With vdW-DF-cx, we obtain for a (010)-oriented surface of As1 Ga3 N1 P1 in Cm (3.7 Å film) an electron affinity of 3.46 eV.
With PBE, we obtain for a (110)-oriented film of As1 Ga1 (about 10 Å thick, with P for the outermost As) an electron affinity of 4.23 eV.
With PBE, we obtain for a (001)-oriented surface of Br1 Na1 O3 in P2$_{1}$3 (6.7 Å film) an electron affinity of 2.00 eV.
With LAK, we obtain for a (010)-oriented surface of Cd2 Pb3 Se5 in C2/m (12.0 Å film) an electron affinity of 3.33 eV.
Calculations on a sheet of β-GaS in P63/mmc (1 layer) with optB88-vdW yield an electron affinity of 3.73 eV.
Calculations on a (11$\bar{2}$0)-oriented surface of Ba2 Cl1 P1 in R$\bar{3}$m (11.4 Å film) with PBEsol yield an electron affinity of 2.27 eV.
Calculations on a (11$\bar{2}$0)-oriented surface of Mg1 N2 Sn1 in R3m (3.4 Å film) with PBEsol yield an electron affinity of 4.23 eV.
With PBE+D3(BJ), we obtain for a (010)-oriented surface of Ge1 N4 Si2 in P2$_{1}$/m (7.4 Å film) an electron affinity of 4.72 eV.
With WC, we obtain for a (10$\bar{1}$0)-oriented surface of wurtzite HgS (14.4 Å film) an electron affinity of 4.88 eV.
With HSE06@PBE, we obtain for a 2D sheet of Hf4 S5 Se3 in Cm (1 layer) an electron affinity of 4.71 eV.
Calculations on a (10$\bar{1}$0)-oriented surface of C6 Pb1 Si5 in P31m (9.6 Å film) with HSE06@PBE yield an electron affinity of 4.01 eV.
With HSE06@PBE, we obtain for a 2D sheet of Sb2 Se1 Te2 in R3m (2 layers) (remark: doubtful) an electron affinity of 4.72 eV.